First-principles data

compound, symmetry, case, functional, remark, result
ordered Ba₀.₅Sr₀.₅LaVO₄, "Amm2, no. 38", -, r2SCAN meta-GGA, -, mean distance from Ba to its 9 nearest neighbours 2.733 Å
CaGeO₃ wollastonite, -, "S substitutional on O (site 8 of 9), 1 out of 18", HSE06 hybrid DFT, -, substitution energy 3.14 eV
Au-Ag-In-Sn compound Au₇AgIn₆Sn₂, "Pmm2, no. 25", "Bi substitutional on Sn (next to 2 Ag and 5 Au), 1 out of 4", HSEsol, -, density of states within about 0.4 eV of the Fermi level 0.284 states/eV per atom
Cl₂OPd₂, "I4₁/amd, no. 141", "neutral Pd vacancy, 30-site supercell", r2SCAN+rVV10, -, net spin moment of the cell 1.998 μB; largest spin moment on one atom 0.319 μB
double perovskite Ba₂CaO₆Te(110) slab, -, 8.9 Å slab, DFT (PBEsol), -, ionization energy 5.45 eV
ordered Cd₀.₆Zn₀.₄Se₀.₂Te₀.₈, "Imm2, no. 44", -, r2SCAN+SOC, doubtful: it includes the strain energy of another functional's geometry, energy of formation -0.58 eV/atom
Ru-Rh-Pd compound RuRh₂Pd, "P4/mmm, no. 123", "(110) surface, 7.6 Å slab", r2SCAN meta-GGA, -, work function 4.98 eV
ordered MgSe₀.₄S₀.₄Te₀.₂, "Cm, no. 8", -, DFT (PBEsol), -, energy of formation -1.22 eV/atom
S₅Se₃VW₃, "Pm, no. 6", "neutral W vacancy (site 3 of 3), 24-atom supercell, elemental reference states", r2SCAN+rVV10+SOC, doubtful: it includes the strain energy of another functional's geometry, defect formation energy 5.36 eV
B2 CoSc(110) slab, -, 10.9 Å slab, DFT (PBEsol), -, net moment 0.00 μB/atom
Sr2IrPtSn4, Amm2, -, DFT (PBEsol), -, energy of formation -0.68 eV/atom
NbMo₂RuN₄ (niobium molybdenum ruthenium nitride), "P3m1, no. 156", -, optB88-vdW, -, density of states within about 0.4 eV of the Fermi level 0.491 states/eV per atom